r2SCAN gives substitutional O on the N site adjacent to substitutional Be on the Al site in wurtzite aluminum nitride (P63mc) (lowest formation energy configuration for each q) (remark: not checked against measurements) a relaxation volume in charge state 0 of -4.1 Å³, a slope of the defect formation energy versus biaxial strain in the (001) plane (tensile positive) for charge state 0 of 54 meV/%, a strain derivative of the defect formation energy for uniaxial stress along [100] (tensile strain positive), charge state 0, minimum over defect orientations of 1 meV/% and a rate of change of the formation energy with uniaxial-stress tensile strain along [100], q = 0, highest value over orientations of 55 meV/%.

rev-vdW-DF2 gives the band of the O-H stretch of OH bonded to Hf (the 3rd highest in wavenumber of 3 such; one mode per cell) at the reacting site before the step Hf-O-H* + TiCl4 → Hf-O-TiCl3* + HCl (earlier: HfCl4 binds at O-H and loses Cl as HCl, then H2O replaces the grafted group's Cl with OH, releasing HCl (three times)) on α-cristobalite SiO2(101) slab bearing 4.9 single silanols (≡Si-OH) per square nanometer of surface (lateral cell size 1.6 nm²) (remark: not checked against measurements) an absolute IR intensity A per cell (E-field perpendicular to the surface) of 18 km/mol.

HSE06 ΔSCF on r2SCAN+rVV10 geometries gives a C atom (in C6H18N3Ti; bonded to 3 H and N; one of 6 alike) of the adsorbed product of the step O-H* + Ti(NMe2)4 → O-Ti(NMe2)3* + HNMe2 on hydroxylated bixbyite In2O3(111), with 3.4 bridging OH per nm² (coverage 0.56 per nm²) (remark: not checked against measurements; the product may have lower forms) a core-level C 1s binding-energy shift relative to C bonded to 3 H and N in gaseous Ti(NMe2)4, a mean over 8 such atoms of -1.02 eV.

r2SCAN with HSE06 band edges gives Pb on Mg's site in MgAl2O4 spinel (Fd-3m) a zero-phonon line energy E_ZPL for capture of an electron by the defect with charge +1 of 3.79 eV, a lattice reorganization energy λ (e⁻ capture, initial q = +1) of 1.01 eV, an average phonon energy ⟨ħω⟩ for electron trapping at a defect of charge +1 of 91 meV, a Huang–Rhys factor S (lower bound, electron capture, q = +1) of 11.0, a classical CC-diagram barrier to nonradiative electron trapping by a defect of charge +1 of 1.92 eV and an emission FWHM at 300 K for electron capture in charge state +1 of 0.73 eV.

rev-vdW-DF2 gives bond scission in CO2* yielding CO* + O* on Si-terminated HfSi(210) (axes chosen so that b < c < a) a transition-state C–O bond length for the bond being broken of 1.74 Å, a TS imaginary mode frequency with a frozen slab (absolute value) of 419 cm⁻¹, a transition-state net Bader charge of the adsorbate of -1.52 e and a zero-point energy correction to the forward activation energy of -0.08 eV.

DD-r2SCAN gives a substitutional Ge impurity adjacent to a substitutional Be impurity in cubic diamond (carbon) (lowest formation energy configuration for each q) a lowest principal elastic dipole moment at charge 0 (positive sign: defect expands the lattice) of 7.5 eV, an intermediate eigenvalue of the elastic dipole tensor in charge state 0 (positive for lattice expansion) of 44.7 eV and a P1 in the 0 charge state (elastic dipole principal values ordered P1 ≥ P2 ≥ P3, positive for dilatation of the crystal) of 44.7 eV.

DD-PBE0 on HSE06 geometries gives substitutional Mg on the Al site adjacent to substitutional Ca on the Al site in α-alumina (R-3c) (charge -1, spin 1/2, about C1 symmetry, nucleus: Al with 6 O at 1.85 to 1.98 Å, 1.85 Å from the atom with the most spin) an e²qQ/h of ²⁷Al of -1.84 MHz and a net unpaired spin inside the atomic Voronoi polyhedron of -0.002 electrons.

HSE06 on r2SCAN geometries gives an In atom (bonded to 5 O at 2.04 to 2.24 Å) in amorphous indium gallium oxide with an atomic In:Ga ratio of 2:1 (sample 3, generated by quenching, no defect introduced) (remark: such values missed their lab check, which had only other elements; a learned potential made the glass) a C_Q(¹¹⁵In) of -173 MHz.

LDA gives the antipolar Pbca phase of ZrO2 with Y substituted on 12.5% of the cation sites and 3.12% of the O sites vacant for charge compensation (-2% biaxial strain relative to the polar phase's (001) plane, lowest-energy orientation for this phase, one Zr28Y4O62 SQS cell) (remark: not checked against measurements) a minimum pseudocubic lattice parameter of 4.955 Å, a length of the middle pseudocubic axis of 5.115 Å and a length of the longest pseudocubic cell edge of 5.245 Å.

r2SCAN predicts that Rh migration by the vacancy mechanism in HfN (Fm-3m) (on N's site, paired with a vacancy of N) has a Bader atomic charge of rhodium in the transition-state configuration of -1.63 e, a μ(Rh) at the transition state of 0 Bohr magnetons, a relaxation volume at the saddle point of 21.5 Å³, a closest Rh-N contact in the saddle-point configuration of 2.07 Å and a closest Rh-Hf contact in the saddle-point configuration of 2.41 Å.

r2SCAN-D4//ωB97X-D3(BJ) gives the gas-phase dissociation WCl5(NiPr2) → WCl4(NiPr2) + Cl (remark: not checked against measurements) a BDE at 0 K of 2.21 eV.

rev-vdW-DF2 predicts that CH3CH(CH3)NC(CH3)NC(CH3)CH3(ads) → CH3CH(CH3)NC(CH3)N(ads) + CH3CCH3(ads) on Al/Cu-terminated θ CuAl2(101) (remark: not checked against measurements) has a ΔE_rxn (species adsorbed separately) of -0.06 eV.

harmonic transition-state theory on r2SCAN+rVV10//rev-vdW-DF2 gives the elementary step *CH3CHCHC → *CH3CCHC + *H over Sc/Si-terminated ScSi(010) (lattice parameters ordered c < a < b) (remark: the same calculation in rev-vdW-DF2 missed its lab check on barriers) a 200 °C forward rate constant, log10(k/s⁻¹) of 5.0, a 300 °C forward rate constant, log10(k/s⁻¹) of 6.3, a 400 °C forward rate constant, log10(k/s⁻¹) of 7.3 and a log10 of the backward rate constant in site⁻¹ s⁻¹ at 300 °C and unit coverages of 4.2.

r2SCAN molecular dynamics predicts that the recoil ejection of H from the surface of Si(110) surface with every top-layer atom capped by a single H (initial kinetic energy 4.133 eV on the highest H atom (1 H-Si bond to the surface), velocity 50° from the outward normal at a random open azimuth, 1.25 nm² cell, 0 K, one trajectory) has an upward displacement of the H atom at 3.42 fs of 0.54 Å, an upward displacement of the H atom at 10.81 fs of 1.01 Å, an upward displacement of the H atom at 30.18 fs of 1.51 Å, an upward displacement of the H atom at 50.49 fs of 2.00 Å and an upward displacement of the H atom at 79.04 fs of 2.50 Å.

r2SCAN predicts that the recoil ejection of AlF from the surface of initially adsorbate-free Al(111) slab with F added at an areal density of 14.5 nm⁻² (kick along the outward surface normal applied to AlF as a unit, 1 Al-Al and 4 Al-F surface bonds, Al 1.46 Å beneath the topmost atom, 0.83 nm² supercell, T = 0 K) (remark: this method missed its lab check on differences between elements' cohesive energies) has a rigid separation energy of neutral AlF from the surface (no atoms relaxed) of 8.13 eV.

HSE06 ΔSCF gives an Al atom (bonded to 3 N at 1.90 to 1.99 Å and 1 Ga at 2.72 Å; 1.8 Å from the defect's centre; 3.7 Å into the Al0.25Ga0.75N from the interface at the Ga face (0001) of Al0.25Ga0.75N) at an N vacancy (charge -1; 4.0 Å into the Al0.25Ga0.75N from the interface at the Ga face (0001) of Al0.25Ga0.75N) in a stack of Al2O3 on (0001)-oriented Al0.25Ga0.75N (remark: atoms' shifts narrowly missed their lab check; one small model of the interface; the glass has partly ordered; the frozen core made Al's shifts 12% off in test molecules) an Al 2p BE shift (reference: mean line position inside defect-free Al0.25Ga0.75N) of -0.49 eV.

harmonic transition-state theory on rev-vdW-DF2 predicts that surface decomposition of Mo(C6H6)* to Mo* + C6H6* over Mo(110) (remark: this method missed its lab check on barriers; an adsorbate's ring lies on the surface, and has nearly left its metal) has a 200 °C forward rate constant, log10(k/s⁻¹) of 8.6, a 300 °C forward rate constant, log10(k/s⁻¹) of 9.4 and a 400 °C forward rate constant, log10(k/s⁻¹) of 10.0.

r2SCAN-D4//ωB97X-D3(BJ) predicts that gaseous SbH2(NEt2) (name: (diethylamido)dihydridoantimony) (remark: not checked against measurements; the ion is at best metastable) has an AIE of 7.13 eV, an adiabatic electron affinity of -0.02 eV and a vertical electron detachment energy of the anion of 1.11 eV.

HSE06 on r2SCAN+rVV10 geometries gives antipolar orthorhombic (Pbca) HfO2 with Ca on 6.25% of the cation sites and Nb on 12.5% of the cation sites (stress-free, one quasi-random Hf26Nb4Ca2O64 cell) (remark: not checked against measurements) an offset of the highest occupied level from that of the polar Pca2_1 phase, aligned at the anions of 0.32 eV and a CBO with respect to the polar Pca21 phase, aligned at the anions of -0.17 eV.

LAK on r2SCAN geometries gives an O atom (bonded to 2 In and 2 Zn; 3.13 Å from the defect) at an O vacancy (charge +2; the missing O was bonded to 2 In and 2 Zn; nearest metals Zn at 1.8 Å, In at 2.6 Å, Zn at 2.6 Å, In at 2.7 Å and In at 3.4 Å) in amorphous In-Ga-Zn oxide (In:Ga:Zn = 2:1:3) (remark: such values missed their lab check; a learned potential made the glass; includes a lasting rearrangement of the glass) a NQCC C_Q for ¹⁷O of -1.47 MHz.

LAK ΔSCF on r2SCAN geometries gives an In atom (with a share of the trapped electrons; neighbours O at 2.13, 2.20, 2.24, 2.25 and 2.36 Å; nearest metal Ga at 2.97 Å; 2.1 Å from the defect) at an O vacancy with one H 2.4 Å away (charge -1; as H on metal; the missing O was bonded to 3 In and 1 Ga; the metals nearest to the vacant site are Ga at 1.4 Å, In at 1.9 Å, In at 2.1 Å, In at 2.5 Å and Ga at 3.4 Å) in am-InGaZnO4 (remark: not checked against measurements; a learned potential made the glass; it may ionize in a larger cell; metals trap two of the electrons, and in HSE06 such forms are almost never as stable as charge +1; without the cell's charged background, about 0.2 eV higher per unit of positive charge) a core-electron binding energy shift ΔCEBE of In 3d from the In mean in the defect-free film of -0.47 eV.

ωB97M-V//ωB97X-D3(BJ) gives gaseous Zr(OMe)4(OMe2) (name: (dimethyl ether)tetramethoxozirconium) an O 2p component of the MO emptied upon vertical ionization of 79 %, a H 1s component of the MO emptied upon vertical ionization of 14 %, a C 2p component of the MO emptied upon vertical ionization of 5 % and a root-mean-square orbital radius r_rms of the electron removed by vertical ionization of 2.3 Å.

r2SCAN predicts that sulfur-doped Si3Ge (P-4m2) containing 7.5×10²⁰ cm⁻³ of substitutional S_Si (2.08% of that sublattice) (chemically ordered alloy, neutral supercell dopants, site coordinated by 2 Si + 2 Ge, host r2SCAN lattice constants, mm2 site symmetry, SOC neglected) (remark: not checked against measurements; another form is close in energy, and other methods may prefer it; its carriers are neither clearly free nor bound) has a change in VBM energy due to doping, with the host atom cores as reference of -0.108 eV, an unfolded weight at the valence band edge Ev of 94 %, a sulfur character of the valence band edge of 2.1 %, an energy shift of the bottom of the conduction band on doping, with the cores of the host atoms lined up of -0.064 eV, a fraction of spectral weight preserved at the conduction band edge of 93 % and a sulfur character of the conduction band edge of 2.6 %.

RPBE on r2SCAN geometries predicts that Na migration by the vacancy mechanism in IrAl (Pm-3m) (on Ir's site, paired with a vacancy of Ir) (remark: not checked against measurements; an upper bound; activation energies built on it missed their lab check) has an activation energy for migration in three dimensions of 4.47 eV and a highest transition-state energy among the impurity hops, referenced to the ground-state impurity–vacancy complex of 1.71 eV.

LAK on r2SCAN geometries predicts that GaP (F-43m) with S on 3.12% of the P sites (7.7×10²⁰ cm⁻³) (periodic array of neutral dopants, at the undoped r2SCAN lattice, no spin-orbit coupling) (remark: not checked against measurements) has a change in VBM energy due to doping, with the host atom cores as reference of -0.070 eV, an unfolded weight at the valence band edge Ev of 98 %, a sulfur character of the valence band edge of 1.3 %, an energy shift of the bottom of the conduction band on doping, with the cores of the host atoms lined up of -0.061 eV, a fraction of spectral weight preserved at the conduction band edge of 87 % and a sulfur character of the conduction band edge of 4.0 %.

RPBE on r2SCAN geometries gives Au on Ru's site in RuTi (Pm-3m) (rich limits set by the pure elements or spontaneous vacancies, ignoring other compounds) (remark: not checked against measurements) an Au impurity formation energy in the Ru-rich limit, referenced to bulk Au of 1.54 eV and an Au impurity formation energy in the Ti-rich limit, referenced to bulk Au of 0.06 eV.

RPBE//rev-vdW-DF2 gives SiH3CH3(ads) → CH3(ads) + SiH3(ads) on NbSi2(10-12) (Si termination, Cl precoverage 9.1 nm⁻²) (simulation cell of 1.53 nm² in the surface plane) (remark: the layer has a lower arrangement that the search missed; the surface itself rearranges; the layer rearranges into a lower form than its reference; the search may have missed a lower arrangement of the layer; may include a further rebuilding of the surface; the clean surface was searched harder than the layer; only an estimate, as no saddle converged; it binds differently on the clean surface) a transition-state energy relative to that on the clean surface, both referenced to the gas phase of 1.05 eV.

r2SCAN+rVV10 predicts that HfO2 (polar orthorhombic, No. 29) doped with Ca and W on 6.25% and 6.25% of the cation sites respectively (stress-free, single Hf28Ca2W2O64 special quasirandom structure, collective polarization reversal through the Pbcm intermediate with oxygen crossing the cation planes) (remark: not checked against measurements) has a transition-state energy for polarization switching, relative to the initial polar state of 150.9 meV per formula unit, an energy difference between the reversed and initial states at fixed dopant positions of 1.0 meV per formula unit and a c-axis spontaneous polarization, half the polarization change on switching of 68.1 μC cm⁻².

r2SCAN molecular dynamics predicts that one impact of a neutral 25 eV Br atom on clean monoclinic HfO2(-111) surface (θi = 0°, aimed at a spot 0.1 Å from the highest-lying Hf atom, trajectory line 1.69 Å from O lying at the top and 0.10 Å from Hf lying 0.9 Å below the top, T = 0 K) (remark: not checked against measurements; the total energy wasn't well conserved; one trajectory, not a mean) has an E_kin(reflected Br) of 3.54 eV and an E_f/Ei of the scattered Br of 14.2 %.

optB86b-vdW gives a bilayer of PtSSe (Se-Pt-S from the bottom) on SnS2 midway between AbC AbC and AbC BcA stacking (sites lettered from the bottom, anions in capitals, strained to a common lattice) (remark: not checked against measurements; sensitive to the choice of valence shells) a bilayer energy minus that of the AbC AbC stacking sequence of 18.53 meV per unit cell and a d_int (distance between the layers' facing atomic planes) of 3.086 Å.

collision-limit rate theory on ωB97M-V//ωB97X-D3(BJ) gives the exchange reaction CuI(g) + Al(CH3)2Cl(g) → CuCl(g) + Al(CH3)2I(g) (remark: not checked against measurements; no saddle was found, and the real rate may be far lower; the pair may be trapped as a complex) an upper bound on log10(reaction probability per collision) at 100 °C (high-pressure limit) of -7.8, an upper bound on log10(reaction probability per collision) at 200 °C (high-pressure limit) of -6.1, an upper bound on log10(reaction probability per collision) at 300 °C (high-pressure limit) of -5.1 and an upper bound on log10(reaction probability per collision) at 400 °C (high-pressure limit) of -4.3.

RPBE//rev-vdW-DF2 predicts that the elementary step Al(CH3)2Cl* → Al(CH3)Cl* + CH3* on Al3Sc(111) (Al/Sc termination) precovered with 3.0 Cp per nm² (simulation cell of 2.03 nm² in the surface plane) (remark: the surface itself rearranges; may include a further rebuilding of the surface; the reactant is unbound in this method, so this means little) has an Ea from the adsorbed reactant of 1.13 eV.